Computed values

We ran PBEsol on SnGe3Se4 (space group Cm) and found that its mean bond length between the Se site and its 6 nearest neighbours is 2.848 Å.